Computed values

formula	space group	theory	site magnetic moment (max.) [Bohr magnetons]	μ_0M_s [T]	ferromagnetic stabilization energy relative to the lowest competing magnetic order [meV per magnetic atom]
KLiMnTe$_2$	I-4m2, no. 119	r²SCAN+rVV10	4.29	0.00	-90.9